Calculated properties

HSE06 gives Al4Si4As3P in Cm (remark: doubtful: it includes the strain energy of another functional's geometry) an energy relative to the composition-weighted average of AlSiP and AlSiAs in their P3m1 forms of 0.648 meV per atom. rev-vdW-DF2 predicts that Al2Si2AsP in Cm (remark: doubtful: it includes the strain energy of another functional's geometry) has an energy relative to the composition-weighted average of AlSiP and AlSiAs in their P3m1 forms of 1.666 meV per atom.